Simulation summary

Ga2NdSb [P4/mmm]; r2SCAN+SOC; density of states within about 0.2 eV of the Fermi energy 0.825 states/eV per atom; maximum spin magnetic moment on a single atom 2.790 μB; largest orbital moment magnitude on any atom 0.693 μB
Ga4Ni5Mn [P4/mmm], at 5 GPa; r²SCAN; density of states within about 0.2 eV of the Fermi energy 0.481 states/eV per atom; spin polarization ratio near the Fermi energy -15.87 %; maximum spin magnetic moment on a single atom 3.793 μB
AgCo3Ru [R3m], at 8 GPa; PBEsol; density of states within about 0.2 eV of the Fermi energy 1.137 states/eV per atom; spin polarization ratio near the Fermi energy -33.58 %; maximum spin magnetic moment on a single atom 1.659 μB
AlRh2Ti [Fm-3m], on the lattice of TiCo2Al; LDA; density of states within about 0.2 eV of the Fermi energy 0.714 states/eV per atom; mean magnitude of the group velocity on the Fermi surface 3.062 10⁵ m/s
Al6Ru2Mo [Fmmm], -0.5% biaxial strain in the (001) plane; r²SCAN; density of states within about 0.2 eV of the Fermi energy 0.650 states/eV per atom; E_strained − E_unstrained 0.710 meV per atom; average in-plane stress (σxx + σyy)/2 (tensile > 0) -1.566 GPa
ZrNb2Pt [Ama2], at 6 GPa; HSE06; density of states within about 0.2 eV of the Fermi energy 0.416 states/eV per atom
HgAg3Y4 [P4/mmm]; HSE06; density of states within about 0.2 eV of the Fermi energy 0.517 states/eV per atom
CuY2Ge6 [Amm2], -2% uniaxial strain along [010]; r²SCAN; density of states within about 0.2 eV of the Fermi energy 0.203 states/eV per atom; E_strained − E_unstrained 3.679 meV per atom; uniaxial stress (+ tensile, − compressive) -3.017 GPa